Calculations on In4Fe3CoO12 (No. 194) with r2SCAN+U yield a bulk modulus of 187 GPa.